Task: estimate the r²SCAN result for a neutral silicon-on-germanium antisite (Si_Ge) in ordered Ge0.5Si0.5O2 (Pmn21, #31) (48-atom host supercell, chemical potentials taken from the elemental phases) (remark: doubtful: it includes the strain energy of another functional's geometry).
Answer: defect formation enthalpy ΔH_f -3.18 eV

Q: What does PBEsol+D3(BJ) give for the (100) surface plane of Al4Ba (I4/mmm, #139) (13.6 Å slab) (remark: doubtful: it includes the strain energy of another functional's geometry)?
A: The E_surf is 1.19 J/m^2.

Q: What does PBEsol give for the (010) surface of ZrTi3N4 (C2/m) (4.6 Å film)?
A: The E_surf is 3.04 J/m^2.

Q: What does PBE give for the (11-20) surface plane of Bi3Pd2Pt (R-3c, #167) (11.2 Å slab) (remark: doubtful)?
A: The density of states within about 0.2 eV of the Fermi energy is 0.688 states/eV per atom.

Task: estimate the r²SCAN result for the (11-20) surface plane of Sn2CuAu (P312, #149) (7.3 Å slab).
Answer: density of states within about 0.2 eV of the Fermi energy 0.514 states/eV per atom

Q: What does PBE give for W2NbSi6 (C2/m, #12)?
A: The formation energy is -0.38 eV/atom.

Q: What does PBE give for a two-dimensional structure of WSeTe (remark: doubtful)?
A: The electron affinity χ is 3.99 eV.

Q: What does PBE give for In8CuCoPd2 (P422, #89)?
A: The computed bandgap energy is 0.00 eV.

Task: estimate the LDA result for ordered PtS0.5Se1.5 (P3m1, #156).
Answer: volume per atom 18.9 Å³ per atom

Task: estimate the r²SCAN result for a neutral missing nitrogen atom (v_N) (site 2 of 8) in SnGe3Si2N8 (Pm, #6) (28 atoms/cell).
Answer: cell spin magnetic moment 0.958 μB and largest local spin magnetic moment μ_spin 0.082 μB

Q: What does WC give for C substituting for N (next to 5 Sc and 1 Y) in Y2Sc2InN5 (I4/mmm) (20% C) (remark: doubtful)?
A: The cell spin magnetic moment is 0.427 μB and the largest local spin magnetic moment μ_spin is 0.277 μB.

Task: estimate the PBE result for an oxygen dopant on a carbon site (O_C) in Zr4C3N (Pm-3m, #221) (1 of 12 replaced).
Answer: a-axis length 4.678 angstrom, avg. dopant–NN distance (6 neighbors) 2.399 angstrom and volume change per atom -0.291 %

Task: estimate the PBEsol result for the (110) surface plane of ordered Hf0.5Ti0.5N (P4/mmm, #123) (8.8 Å slab).
Answer: E_surf 1.60 J/m^2

Task: estimate the r²SCAN result for a two-dimensional structure of BP (boron phosphide) (P63/mmc, #194) (thickness 1 layer).
Answer: ionisation energy 5.28 eV

Task: estimate the LDA result for a neutral missing aluminum atom (v_Al) (next to 4 As) in ordered AlP0.2As0.8 (I-4, #82) (30-atom host supercell, chemical potentials taken from the elemental phases) (remark: doubtful: it includes the strain energy of another functional's geometry).
Answer: defect formation enthalpy ΔH_f 4.64 eV

Task: estimate the r²SCAN result for the (11-20) surface of HfSiC2 (R3m) (9.8 Å film).
Answer: ionisation energy 3.80 eV

Q: What does r²SCAN give for the (10-10) surface plane of MgCd5S5Se (P31m, #157) (12.4 Å slab)?
A: The electron affinity χ is 4.10 eV.

Task: estimate the PW91 result for the (111) surface plane of Fe (iron) (Fm-3m, #225) (9.8 Å slab) (remark: doubtful: it includes the strain energy of another functional's geometry).
Answer: E_surf 2.71 J/m^2
When Fe (phase not stated) is measured, the mean surface energy is 2.1 J/m² (generally measured just below melting point).

Q: What does PBE give for a two-dimensional structure of Janus PtSSe (thickness 1 layer) (remark: doubtful)?
A: The ionisation energy is 6.34 eV.

Q: What does PET-MAD-S 1.6 (machine-learned potential) give for Al3In5Ga2As4Sb6 (Pm)?
A: The volume per atom is 29.4 Å³ per atom.

Q: What does PBEsol give for a fluorine dopant on an oxygen site (F_O) (site 1 of 2) in YSi2NbO8 (I-4, #82) (1 of 16 replaced)?
A: The ΔE_sub is 0.43 eV.

Q: What does RPBE give for TiV2MoO8 (P-1)?
A: The magnetic moment per atom is 0.30 Bohr magnetons per atom.

Task: estimate the PBE result for the (001) surface of rutile CrO2 (P42/mnm) (7.2 Å film).
Answer: largest local spin magnetic moment μ_spin 2.667 μB

Task: estimate the MACE-MPA-0 (machine-learned potential) result for the (010) surface plane of ordered TiSi0.5Ge0.5 (C2/m, #12) (7.3 Å slab) (remark: doubtful).
Answer: E_surf 1.70 J/m^2